Computed values

compound, space group, theory, εs, measured
F6 Ga1 Li1 Mg1, P42nm, r2SCAN0, 5.8, -
Cd3 Mn1 Te4, Pmm2, "r2SCAN+rVV10, with PBEsol+U's ε∞", 11.0, -
MgCrO4, C2/m, HSE06, 7.8, -
pyrophanite (MnTiO3), R-3, "r2SCAN+U, with HSE06's ε∞", 21.2, "static permittivity 20.4 (ceramic, microwave frequency)"